Within HSE06, a C atom (bonded to 3 Si at 1.83 to 1.84 Å; 0.0 Å from the defect's centre; 1.0 Å into the 4H-SiC from the interface at the C face (000-1) of 4H-SiC) at a C dangling bond (backed by three Si) (charge 0; spin moment 1 μB; 1.0 Å into the 4H-SiC from the interface at the C face (000-1) of 4H-SiC) in a stack of SiO2 on the polar planes of SiC (4H polytype, model 4) (remark: one small model of the interface) is found to have an IAO atomic charge of carbon in the electronic ground state of -0.84 e.

Within HSE06, a C atom (bonded to 4 Si at 1.89 to 1.91 Å; 5.9 Å into the 4H-SiC from the interface at the C face (000-1) of 4H-SiC) in a stack of Al2O3 on a 4H-SiC(0001) substrate (remark: one small model of the interface) is found to have an IAO atomic charge of carbon in the electronic ground state of -1.06 e.